Computed values

Within r2SCANh, NiAs-type CrSb is found to have a largest atomic magnetic moment of 3.44 μB, a volume magnetization μ0M of 0.00 T and an energy advantage of parallel spin alignment over the best alternative arrangement of -79 meV per magnetic atom. In the lab, it shows an ordered moment of 2.7 μB (B8_1 (NiAs type), for Cr, given as 2S, below Neel point, neutron diffraction). Within r2SCAN meta-GGA, Na2CoFe2O5 [Pc, No. 7] is found to have a largest atomic magnetic moment of 3.51 μB, a volume magnetization μ0M of 0.00 T and an energy advantage of parallel spin alignment over the best alternative arrangement of -278.1 meV per magnetic atom.